Compound & Symmetry & System & Method & Result \\
\hline
Sn$_2$GeSeTe$_2$(11$\bar{2}$0) surface & P3m1, no. 156 & 4.3 Å film & HSEsol & calculated bandgap energy 1.37 eV \\
half-Heusler YNiBi(110) surface & - & 11.3 Å film & PBEsol & surface energy γ 1.28 J/m2 \\